Simulation summary

With r2SCAN meta-GGA, we obtain for an O atom (bonded to 2 In, 1 Ga and 1 Zn; 3.75 Å from the defect) at an O vacancy (charge +2; the missing O was bonded to 1 Ga and 3 Zn; nearest metals Zn at 2.1 Å, Zn at 2.6 Å, Zn at 2.7 Å, Ga at 2.9 Å and In at 3.5 Å) in glassy InGaZnO4 (remark: not checked against measurements; a learned potential made the glass; without the cell's charged background, about 0.2 eV higher per unit of positive charge; with the core hole its sign may differ) a ΔE_B(O 1s, initial state) with respect to the pristine-film O average of 0.11 eV and an initial-state contribution to the O 1s binding energy shift, referenced to the same atom with no defect present of 0.00 eV.

Calculations on an O atom (bonded to 1 In, 1 Ga and 1 Zn; 2.97 Å from the defect) at interstitial H (charge +1; as a hydroxyl; nearest metals Ga at 2.5 Å, Zn at 2.6 Å, Zn at 2.6 Å, Ga at 2.7 Å and In at 2.7 Å) in amorphous In-Ga-Zn oxide (In:Ga:Zn = 1:1:2) with r2SCAN meta-GGA (remark: not checked against measurements; a learned potential made the glass; without the cell's charged background, about 0.2 eV higher per unit of positive charge; with the core hole its sign may differ) yield a ΔE_B(O 1s, initial state) with respect to the pristine-film O average of -0.10 eV and an initial-state contribution to the O 1s binding energy shift, referenced to the same atom with no defect present of 0.11 eV.

Calculations on an O atom (neighbours Zn at 1.96 Å (which has 5 O), Zn at 2.05 Å (5 O), Zn at 2.05 Å (5 O), In at 2.11 Å (6 O)) in amorphous In-Ga-Zn oxide (In:Ga:Zn = 1:3:2) (defect-free, quenched sample 3) with r2SCAN meta-GGA (remark: not checked against measurements; a learned potential made the glass) yield a ΔE_B(O 1s, initial state) with respect to the pristine-film O average of -0.28 eV.

Calculations on an O atom (bonded to 3 Ga; 3.29 Å from the defect) (the lower in shift of 2 such) at interstitial H (charge -1; as a hydroxyl; nearest metals Ga at 2.2 Å, Ga at 2.7 Å, Ga at 3.0 Å, Ga at 3.2 Å and Ga at 3.3 Å) in glassy Ga2O3 with r2SCAN meta-GGA (remark: not checked against measurements; a learned potential made the glass; metals trap two of the electrons, and in HSE06 such forms are almost never as stable as charge +1; includes a lasting rearrangement of the glass; without the cell's charged background, about 0.2 eV higher per unit of positive charge; with the core hole its sign may differ) yield a ΔE_B(O 1s, initial state) with respect to the pristine-film O average of -0.11 eV and an initial-state contribution to the O 1s binding energy shift, referenced to the same atom with no defect present of 0.02 eV.

Calculations on an O atom (bonded to 2 In and 1 Zn; 2.89 Å from the defect) at interstitial H (charge +1; as a hydroxyl; nearest metals Zn at 2.6 Å, In at 2.7 Å, In at 2.7 Å, In at 2.9 Å and Zn at 2.9 Å) in amorphous In-Ga-Zn-O (In:Ga:Zn = 5:1:6) with r2SCAN meta-GGA (remark: not checked against measurements; a learned potential made the glass; without the cell's charged background, about 0.2 eV higher per unit of positive charge; with the core hole its sign may differ) yield a ΔE_B(O 1s, initial state) with respect to the pristine-film O average of -0.25 eV and an initial-state contribution to the O 1s binding energy shift, referenced to the same atom with no defect present of -0.01 eV.

Calculations on an O atom (bonded to 4 In; 3.00 Å from the defect) at interstitial H (charge -1; as H on metal; nearest metals Ga at 1.6 Å, In at 2.7 Å, Zn at 2.8 Å, In at 3.1 Å and Ga at 3.5 Å) in amorphous In-Ga-Zn-O (In:Ga:Zn = 2:2:1) with r2SCAN meta-GGA (remark: not checked against measurements; a learned potential made the glass; usually not the lowest form at this charge; includes a lasting rearrangement of the glass; without the cell's charged background, about 0.2 eV higher per unit of positive charge; with the core hole its sign may differ) yield a ΔE_B(O 1s, initial state) with respect to the pristine-film O average of 0.64 eV and an initial-state contribution to the O 1s binding energy shift, referenced to the same atom with no defect present of -0.02 eV.

Calculations on an O atom (bonded to 2 In and 2 Ga; 3.24 Å from the defect) at interstitial H (charge -1; as a hydroxyl; nearest metals In at 2.8 Å, In at 2.8 Å, In at 2.9 Å, In at 3.0 Å and In at 3.1 Å) in amorphous In-Ga-Zn-O (In:Ga:Zn = 2:1:1) with r2SCAN meta-GGA (remark: not checked against measurements; a learned potential made the glass; it may ionize in a larger cell; metals trap two of the electrons, and in HSE06 such forms are almost never as stable as charge +1; includes a lasting rearrangement of the glass; without the cell's charged background, about 0.2 eV higher per unit of positive charge; with the core hole its sign may differ) yield a ΔE_B(O 1s, initial state) with respect to the pristine-film O average of -0.17 eV and an initial-state contribution to the O 1s binding energy shift, referenced to the same atom with no defect present of -0.46 eV.

Calculations on an O atom (neighbours Ga at 1.93 Å (which has 4 O), In at 2.02 Å (5 O), In at 2.09 Å (5 O); 2.4 Å from the defect) at an O vacancy holding two H (charge 0; as two H on metals; the missing O was bonded to 2 In, 1 Ga and 1 Zn; nearest metals Ga at 2.2 Å, Zn at 2.2 Å, In at 2.2 Å, In at 2.3 Å and In at 3.6 Å) in amorphous In-Ga-Zn oxide (In:Ga:Zn = 10:1:1) with r2SCAN meta-GGA (remark: not checked against measurements; a learned potential made the glass; with the core hole its sign may differ) yield a ΔE_B(O 1s, initial state) with respect to the pristine-film O average of -0.22 eV and an initial-state contribution to the O 1s binding energy shift, referenced to the same atom with no defect present of -0.32 eV.

Calculations on an O atom (bonded to 4 In; 3.37 Å from the defect) at interstitial H (charge +1; as a hydroxyl; nearest metals In at 2.5 Å, In at 2.6 Å, In at 2.9 Å, In at 3.1 Å and In at 3.3 Å) in glassy In2O3 with r2SCAN meta-GGA (remark: not checked against measurements; a learned potential made the glass; the structure isn't a minimum in HSE06; without the cell's charged background, about 0.2 eV higher per unit of positive charge; with the core hole its sign may differ) yield a ΔE_B(O 1s, initial state) with respect to the pristine-film O average of 0.28 eV and an initial-state contribution to the O 1s binding energy shift, referenced to the same atom with no defect present of 0.49 eV.

Calculations on an O atom (bonded to 1 In, 1 Ga and 1 Zn; 3.81 Å from the defect) at an O vacancy holding one H (charge +1; as H on metal; the missing O was bonded to 1 In and 2 Ga; nearest metals Ga at 1.8 Å, In at 1.9 Å, Ga at 2.2 Å, Ga at 3.6 Å and Ga at 3.7 Å) in amorphous In-Ga-Zn-O (In:Ga:Zn = 1:2:1) with r2SCAN meta-GGA (remark: not checked against measurements; a learned potential made the glass; includes a lasting rearrangement of the glass; without the cell's charged background, about 0.2 eV higher per unit of positive charge; with the core hole its sign may differ) yield a ΔE_B(O 1s, initial state) with respect to the pristine-film O average of -0.81 eV and an initial-state contribution to the O 1s binding energy shift, referenced to the same atom with no defect present of -0.17 eV.

Calculations on an O atom (bonded to 1 In and 2 Ga; 3.10 Å from the defect) at an O vacancy holding one H (charge -1; as H on metal; the missing O was bonded to 3 In and 1 Ga; nearest metals In at 2.0 Å, Ga at 2.1 Å, In at 2.2 Å, In at 2.4 Å and Ga at 3.2 Å) in a-InGaO (In:Ga = 1:1) with r2SCAN meta-GGA (remark: not checked against measurements; a learned potential made the glass; it may ionize in a larger cell; metals trap two of the electrons, and in HSE06 such forms are almost never as stable as charge +1; without the cell's charged background, about 0.2 eV higher per unit of positive charge; with the core hole its sign may differ) yield a ΔE_B(O 1s, initial state) with respect to the pristine-film O average of 0.23 eV and an initial-state contribution to the O 1s binding energy shift, referenced to the same atom with no defect present of -0.02 eV.

Calculations on an O atom (bonded to 1 In, 1 Ga and 2 Zn; 3.17 Å from the defect) at interstitial H (charge +1; as a hydroxyl; nearest metals Zn at 2.2 Å, Ga at 2.5 Å, In at 2.7 Å, In at 2.7 Å and In at 2.7 Å) in amorphous In-Ga-Zn-O (In:Ga:Zn = 5:1:3) with r2SCAN meta-GGA (remark: not checked against measurements; a learned potential made the glass; the structure isn't a minimum in HSE06; without the cell's charged background, about 0.2 eV higher per unit of positive charge; with the core hole its sign may differ) yield a ΔE_B(O 1s, initial state) with respect to the pristine-film O average of 0.22 eV and an initial-state contribution to the O 1s binding energy shift, referenced to the same atom with no defect present of -0.05 eV.